First-principles data

Crystal; Space group; Theory; E_form [eV/atom]
Al₃CuGa₂Y₃; P6̄2m; BLYP; -0.61
C₅Si₃W₂; R3m; r²SCAN; 0.05
ordered Cd₀.₂₅Hg₀.₃₇₅Zn₀.₃₇₅Se; P3m1; r²SCAN; -0.57
ordered In₀.₅Ga₀.₅Al₂N₂P; Cm; HSE06; -0.54
Mg2CdZnSe4; Cm; r²SCAN; -1.12
ordered In₀.₇₅Ga₀.₂₅BiS; P1; HSE06+D3(BJ); -0.44
ScZrPd6; P4/mmm; PET-OMat-S (machine-learned potential); -0.86
ordered PdTeI₀.₅Br₁.₅; Pm; r²SCAN+D3(BJ); -0.52
CMoN₂Ta₂; Ama2; SevenNet-l3i5 (machine-learned potential); -0.59
ordered Ba₀.₅Sr₁.₅Ag₂Se₃; Cm; r²SCAN; -1.39
Ag2CdHfSe2Te2; Fmm2; r²SCAN; -0.57
ordered Ta₀.₇₅Nb₀.₂₅W₀.₅Mo₀.₅; I4mm; PBEsol; -0.13